First-principles data

WN (Pm-3m), Bi on N's site, rich limits set by the pure elements or spontaneous vacancies, ignoring other compounds / PBEsol on r2SCAN geometries (remark: not checked against measurements) / Bi impurity formation energy in the W-rich limit, referenced to bulk Bi 8.24 eV / Bi impurity formation energy in the N-rich limit, referenced to bulk Bi 9.33 eV
amorphous Ga-Zn oxide (Ga:Zn = 1:2), Ga atom (bonded to 4 O; 3.21 Å from the defect) at an O vacancy (charge 0; the missing O was bonded to 1 Ga and 2 Zn; nearest metals Ga at 1.5 Å, Zn at 1.5 Å, Zn at 2.1 Å, Ga at 3.2 Å and Zn at 3.4 Å) / LAK on r2SCAN geometries (remark: such values missed their lab check; a learned potential made the glass; the sign means little, as η is near 1) / ⁷¹Ga quadrupolar coupling constant C_Q 18.8 MHz
reaction Ni(iPr-dad)2* → Ni(CH3CH(CH3)NCHCHNC(CH3)CH3)(iPr-dad)* + H* on Ni/Si-terminated NiSi(111) precovered with 7.8 Ni per nm², 1.54 nm² cell, iPr-dad: 1,4-diisopropyl-1,4-diazabutadiene / harmonic transition-state theory on RPBE//rev-vdW-DF2 (remark: the barrier may be too high, as the path starts above the reactants' lowest state; may be too fast, as any rise to the separated fragments isn't counted) / log₁₀ of the forward rate constant kf (s⁻¹) at 200 °C 2.1 / log₁₀ of the forward rate constant kf (s⁻¹) at 300 °C 4.0 / log₁₀ of the forward rate constant kf (s⁻¹) at 400 °C 5.4 / log10 of the fraction of gas-phase collisions with the surface that lead to reaction at 300 °C -14.4
clean TiN(100) slab, C atom (bonded to 3 H and C; one of 4 alike) of intact adsorbed Hf(NEtMe)4, θ = 0.56 nm⁻² / r2SCAN ΔSCF on r2SCAN+rVV10 geometries (remark: not checked against measurements; the hole is probably overscreened in this small cell; a charge-transfer final state, so the main line may lie higher) / core-level C 1s binding-energy shift (relative to C bonded to 3 H and C in gaseous Hf(NEtMe)4, after adding the adsorbate-free surface's work function) -1.04 eV / final-state (screening) part of the C 1s shift (relative to C bonded to 3 H and C in gaseous Hf(NEtMe)4, after adding the adsorbate-free surface's work function) -1.50 eV
a-InGaZnO (In:Ga:Zn = 1:1:4), Zn atom (bonded to 4 O and 1 H; to 4 O without the defect; 1.67 Å from the defect) at interstitial H (charge -1; as H on metal; nearest metals Zn at 1.6 Å, Zn at 1.7 Å, Ga at 3.0 Å, Ga at 3.1 Å and Zn at 3.6 Å) / DFT-r2SCAN (remark: not checked against measurements; a learned potential made the glass; usually not the lowest form at this charge; without the cell's charged background, about 0.2 eV higher per unit of positive charge; with the core hole its sign may differ) / initial-state Zn 1s core-level binding energy shift relative to the Zn average in the defect-free film 0.28 eV / defect-induced initial-state shift in the Zn 1s binding energy of the same atom 0.75 eV
CdS:Br (wurtzite, P6₃mc) with Br replacing 2.78% of the S atoms (5.5×10²⁰ cm⁻³), periodic dopant array, charge state q = 0, cell fixed to the undoped r2SCAN+rVV10 lattice, no SOC / LAK on r2SCAN geometries (remark: not checked against measurements) / EF − EC (undoped host with the same number of electrons in jellium) 0.887 eV
bare Rh(111), Cl atom (in ClGa; bonded to Ga) of reacted GaCl3 (split into ClGa (on Rh) and 2 × Cl (on Rh)), coverage 1.01 per nm² / PBEsol ΔSCF on r2SCAN+rVV10 geometries (remark: its lab check passed, but had no case like this; other products may be lower; a charge-transfer final state, so the main line may lie higher) / BE(Cl 2p3/2) relative to the Fermi edge with single-line experimental calibration 198.33 eV
3C-SiC (F-43m), Al on Si's site next to B on C's site, in its lowest form at each charge / DFT-HSE06 (remark: not checked against measurements) / V_rel (q = 0) 8.3 Å³ / slope of the defect formation energy versus biaxial strain in the (001) plane (tensile positive) for charge state 0 -160 meV/% / strain sensitivity of the defect formation energy under [110] uniaxial tensile stress, signed minimum over orientations (q = 0) -130 meV/% / dE_f/dε for uniaxial stress ∥ [110] (ε > 0 in tension, q = 0, max. over orientations) -39 meV/%
HfZrO4 (Pc), N on O's site next to N on O's site, polar orthorhombic phase, Hf and Zr in alternate (001) planes, charge +1, spin 1/2, on the O site with 1 Hf and 2 Zr at a mean 2.11 Å and the O site with 1 Hf and 2 Zr at a mean 2.11 Å, about C1 symmetry, nucleus: O with 2 Zr at 2.11 to 2.34 Å and 2 Hf at 2.14 to 2.16 Å, 2.53 Å from the atom with the most spin / r2SCAN on HSE06 geometries (remark: in a test radical the isotropic part was over 25% off the all-electron value) / a_iso(¹⁷O) -5.22 MHz / ¹⁷O anisotropic HFCC A_aniso (A∥ = A_iso + 2A_aniso) -1.76 MHz
bare monoclinic HfO2(-111), I atom (bonded to 2 Hf of the surface) of reacted TiI4 (split into I3Ti (on Hf and O) and I (on Hf)), coverage 0.76 per nm² / HSE06 ΔSCF on r2SCAN+rVV10 geometries (remark: not checked against measurements; other products may be lower) / core-level I 3d5/2 binding-energy shift (relative to I bonded to Ti in gaseous titanium tetraiodide) -2.13 eV
quartz-type germania, interstitial H atom adjacent to an interstitial H atom (Hᵢ–Hᵢ), charge +1, spin 1/2, about C1 symmetry, nucleus: O with 2 Ge at 1.73 to 1.74 Å, 1.74 Å from the atom with the most spin / DFT-HSE06 (remark: this charge is never the stable one) / a_iso(¹⁷O) -114 MHz / ¹⁷O anisotropic HFCC A_aniso (A∥ = A_iso + 2A_aniso) -7.55 MHz / ¹⁷O CQ -8.38 MHz / electric field gradient asymmetry parameter 0.33 / atomic spin population (Voronoi partitioning) 0.051 electrons / integrated s spin density inside the atomic PAW sphere 0.012 electrons
a-InGaZnO (In:Ga:Zn = 1:3:2), O atom (neighbours Ga at 1.82 Å (which has 4 O), Ga at 1.87 Å (4 O), In at 2.15 Å (5 O)), quenched, defect-free, sample ID 7, 1 eV broadening applied, energy calibrant: measured ZnO peak / r2SCAN with half a core hole (remark: such values missed their lab check; a learned potential made the glass) / O K-edge onset energy (σ = 0.25 Mb) 532.62 eV / center of mass of the O K-edge XAS spectrum between 528 and 548 eV 539.23 eV / position of the 1st of 3 absorption peaks at the O K edge 534.6 eV / E_peak (O K-edge XAS, 2nd of 3 peaks) 539.7 eV / O K-edge XAS peak energy E_peak (3rd of 3) 546.7 eV